| crystal | space group | theory | result | experiment |
|---|---|---|---|---|
| In4B4P2Sb3As3 | Fmm2, orthorhombic | r²SCAN | density 5.505 g/cm³; mean distance to the nearest neighbour 2.340 Å; lattice constant a 7.748 Å; lattice constant b 7.782 Å; lattice constant c 23.11 Å; mean distance from Sb to its 2 nearest neighbours 2.339 Å | - |
| cubic cobalt diselenide | - | r²SCAN | density 7.382 g/cm³; mean distance to the nearest neighbour 2.402 Å; lattice constant a 5.800 Å; mean distance from Se to its 4 nearest neighbours 2.438 Å | density 7.1618 g/cm³ (300 K), a = 5.859 Å |